Computed values

crystal & symmetry & theory & result \\
\hline
trigonal Nd$_6$O$_7$Se$_2$(01$\bar{1}$3) surface & P$\bar{3}$m1 & r²SCAN & E$_{ad}$ (intact CH$_4$, r2SCAN) -0.21 eV \\
AgMg2GaSe4 & Pmn21 & HSE & volume 25.8 Å3/atom \\